{"compound": "GaAlAuPt3Mg4", "space_group": "P1", "method": "optB88-vdW", "remark": "doubtful: it includes the strain energy of another functional's geometry", "Mg4Pt3AuGa2–Mg4Pt3AuAl2 mixing energy (C2 endmembers as reference) [meV per atom]": -0.780}
{"compound": "ZrCu2In", "space_group": "Fm-3m", "system": "at 2 GPa", "method": "DFT-PBEsol", "remark": "without LO-TO splitting", "highest Γ-point phonon frequency [1/cm]": 199}
{"compound": "GaCuBr4", "space_group": "I-4", "method": "DFT-PBEsol", "softest optical mode frequency at q = 0 (negative if unstable) [1/cm]": 40.90, "relative permittivity εr (electronic contribution, averaged over directions)": 4.122, "n_avg (long-wavelength limit, mean over directions)": 2.030}
{"compound": "Al3Ga3P4As2", "space_group": "Pmm2", "method": "AM05", "remark": "doubtful: it includes the strain energy of another functional's geometry", "formation energy from the elements [eV atom⁻¹]": -0.43}
{"compound": "MgCaAsCl", "space_group": "R-3m", "system": "at 6 GPa", "method": "DD-r2SCANH", "calculated Eg^dir [eV]": 4.060}
{"compound": "La2Lu2S4TeSe", "space_group": "C2", "method": "SG4", "mean atomic volume [Å³/atom]": 29.7}
{"compound": "PbGeTe4", "space_group": "I422", "system": "+1% biaxial strain in the (001) plane", "method": "DFT-HSE06", "calculated energy band gap [eV]": 0.00}
{"compound": "Cs3KAg2As2", "space_group": "Pm", "method": "DFT-HSE06", "calculated energy band gap [eV]": 1.53}
{"compound": "Cd2SrRbKS4", "space_group": "Cm", "method": "DFT-r2SCAN", "remark": "doubtful", "directionally averaged hole effective mass (harmonic mean) [m_e]": 1.123}
{"compound": "SnZn2Ba", "space_group": "R-3m", "method": "DFT-PBEsol", "remark": "doubtful", "bare c-axis plasma frequency ωp,c [eV]": 4.067}
{"compound": "TaNS", "space_group": "C2/m", "method": "r2SCAN+D3(BJ)-ATM", "remark": "without LO-TO splitting", "highest Γ-point phonon frequency [1/cm]": 877}
{"compound": "Zr3SiO", "space_group": "Cmcm", "method": "DFT (LDA)", "remark": "doubtful: it includes the strain energy of another functional's geometry", "formation energy from the elements [eV atom⁻¹]": -1.72}